Computed values

The (100) surface of BeZn3Te4 (space group I-42m) (8.9 Å film) was studied in HISS, where its ionization energy equals 6.17 eV. NaBiTi2O6 (space group P4mm, No. 99) was studied in r2SCAN, where its lattice constant a equals 5.359 Å. LaAuSi(11-20) (space group P-6m2, No. 187) (8.6 Å thick layer) was studied in r2SCAN, where its work function equals 3.52 eV. Within HSE06+D3(BJ), a neutral gallium antisite on the indium site (Ga_In) (site 1 of 4) in ordered In0.5Ga0.5Se0.625Te0.375 (space group Pm, No. 6) (32-atom host supercell, chemical potentials taken from the elemental phases) (remark: doubtful: it includes the strain energy of another functional's geometry) is found to have a defect formation energy of -0.02 eV. ZnCdMnNbO6 (space group P1, No. 1) was studied in r2SCAN, where its energy of formation equals -2.09 eV/atom. Within HSE06, bismuth replacing arsenic (Bi_As) (site 2 of 2) in B5P2As2Sb (space group R3m, No. 160) (1 of 6 replaced) (remark: doubtful: it includes the strain energy of another functional's geometry) is found to have a substitution energy of 2.51 eV. zircon-type EuCrO4(100) (10.9 Å thick layer) was studied in r2SCAN, where its work function equals 4.79 eV. Within r2SCAN, CaAuZn2(001) (space group Cmcm, No. 63) (10.2 Å thick layer) is found to have a surface energy of 0.98 J/m2.